Calculations on a 2D sheet of monoclinic SnSSe [C2/m] (1 layer) with r2SCAN+rVV10 yield an electron affinity of 5.33 eV.

With r2SCAN, we obtain for a (010)-oriented surface of orthorhombic ditantalum pentoxide [Cmmm] (6.6 Å film) an electron affinity of 3.59 eV. As measured, Ta2O5 (phase not stated) has an electron affinity of 3.3 eV.

With PBE, we obtain for a (110)-oriented surface of zinc-blende beryllium telluride (5.9 Å film) an electron affinity of 4.29 eV.

With PBE, we obtain for a 2D sheet of hafnium(IV) sulfide an electron affinity of 5.22 eV.

Calculations on a (110)-oriented surface of zinc-blende copper monochloride [F-43m] (7.5 Å film) with r2SCAN+D3(BJ) yield an electron affinity of 3.65 eV.

With PBEsol+SOC, we obtain for a sheet of Ga2SSe (remark: doubtful) an electron affinity of 3.99 eV.

Calculations on a 2D sheet of trigonal platinum disulphide [P-3m1] (4 layers) with PBE yield an electron affinity of 4.84 eV.

With PBE+D3(BJ), we obtain for a 2D sheet of monoclinic Bi3SbTe6 [Pm] (2 layers) (remark: doubtful) an electron affinity of 4.41 eV.

With PBE, we obtain for a (010)-oriented surface of monoclinic AlIn2ScN4 [Cm] (6.8 Å film) an electron affinity of 3.54 eV.

Calculations on the (11-20) surface of ferroelectric LiNbO3 [R3c] (5.1 Å film) with HSE06@PBE yield an electron affinity of 2.00 eV. In experiments on LiNbO3 (R3c), the electron affinity is 1.5 eV.

Calculations on a (100)-oriented surface of tetragonal ZrHfS4 [I-4m2] (7.6 Å film) with PBE yield an electron affinity of 4.96 eV.

With PBEsol+D3, we obtain for the (001) surface of AlN [Fm-3m] (4.0 Å film) an electron affinity of 1.93 eV. When AlN (phase not stated) is measured, the electron affinity is 1.9 eV (clean surface, approximate).

With PBE0@PBE, we obtain for a (001)-oriented surface of monoclinic aluminum orthotantalate [C2/m] (6.2 Å film) an electron affinity of 1.51 eV.

With LAK, we obtain for a (11-20)-oriented surface of rhombohedral ZnK4P2 [R-3m] (14.1 Å film) an electron affinity of 2.18 eV.

With PBE, we obtain for a 2D sheet of moly disulfide an electron affinity of 4.30 eV.

Calculations on a sheet of MnP2SnSe6 with LDA yield an electron affinity of 4.51 eV.